Crystal	Case	Theory	Remark	Barrier height from the adsorbed reactant to the transition state [eV]
*SiF₄ → *SiF₃ + *F over Mo(110)	-	RPBE//rev-vdW-DF2	the saddle is mainly another motion than the bond's breaking; the reactant is unbound in this method, so this means little	0.50
reaction Me-amd* → CH3NC(CH3)NCH2* + H* on Ru(0001)	Me-amd: N,N'-dimethylacetamidinate	rev-vdW-DF2	this method missed its lab check	0.44